- zinc-blende CdTe in F-43m, temperature: 300: r2SCAN+rVV10 lattice thermal conductivity κL in the c direction at 300 K from the phonon BTE with the r2SCAN functional 5.49 W/mK [expt.: thermal conductivity 0.06 W/(cm K) (298 K, approximate value)]
- YMoN2 in P-1, temperature: 300, grain: 20: r2SCAN lattice thermal conductivity κL in the c direction at 300 K from the phonon BTE with the r2SCAN functional 15.22 W/mK